First-principles data

lanthanum ruthenium rhodium germanide La2RuRhGe2 (P-4m2, no. 115), (001) slab
functional: r2SCAN meta-GGA
surface formation energy: 0.4 J m⁻²

cadmium tungsten nitride Cd3WN4 (I-42m, no. 121)
functional: r2SCAN meta-GGA
calculated density: 7.85 g/cc
E_compound − E_competing phases: 76 meV/atom
cohesive energy E_c: 3.89 eV atom⁻¹

TaMo5HTe8 (P-1)
functional: r2SCAN meta-GGA
calculated density: 7.45 g/cc
E_compound − E_competing phases: 26 meV/atom
cohesive energy E_c: 4.08 eV atom⁻¹
electronic density of states at the Fermi level N(E_F): 0.37 per eV per atom

calcium titanium oxide Ca2Ti3O8 (C2/m, no. 12)
functional: r2SCAN meta-GGA
modulus of rigidity: 58 GPa
Young's modulus: 153 GPa

intermetallic Li3Ru17 (P-6m2, no. 187)
functional: r2SCAN meta-GGA
⟨γ⟩_Wulff: 1.44 J m⁻²
area fraction of the dominant facet family in the Wulff shape: 64 %
Wulff shape flatness: 3.31
elongation of the equilibrium crystal shape: 1
particle sphericity from the Wulff construction: 0.71
ΔE_f (5 nm particle): 0.248 eV atom⁻¹

indium niobium fluoride InNbF8 (P1, no. 1)
functional: r2SCAN+rVV10
E_f: -3.1 eV atom⁻¹

intermetallic TiNbTc (I4mm, no. 107)
functional: r2SCAN meta-GGA
E_f: -0.4 eV atom⁻¹

V3SbTe2 (Cmcm, no. 63)
functional: r2SCAN+D4
E_f: -0.5 eV atom⁻¹